SnPtS3Se in Cm (+3% uniaxial strain along [001], other dimensions held) was studied in r2SCAN+rVV10, where its computed energy band gap equals 0.68 eV.

Within hybrid DFT (HSE06), CuAlGaS3Br in Cm is found to have a computed energy band gap of 2.49 eV.

TlSbF6 in R-3m (strained +1.5% in shear between [1-100] and [11-20]) was studied in DD-RSH-CAM, where its computed energy band gap equals 8.14 eV.

Within hybrid DFT (HSE06), ordered Ge0.75Sn0.25Te in R-3m is found to have a computed energy band gap of 0.34 eV.